Calculated properties

Calculations on the (11-20) surface plane of La2BiS (R-3m, rhombohedral) (slab thickness = 10.9 Å) with DFT-PBEsol yield a surface energy γ of 0.92 J m⁻². Calculations on the (1 0 0) surface plane of YNbSn (P4/nmm, tetragonal) (slab thickness = 4.2 Å) with DFT-PBEsol yield a surface energy γ of 1.62 J m⁻². Calculations on the (0 0 1) surface plane of ZrTiSi (I4/mmm, tetragonal) (slab thickness = 14.7 Å) with PET-OMAD-S (machine-learned potential) yield a surface energy γ of 1.52 J m⁻². With DFT-PBEsol, we obtain for the (1 0 1) surface plane of Zn2SiO4 (I-42m, tetragonal) (slab thickness = 4.0 Å) a surface energy γ of 0.73 J m⁻².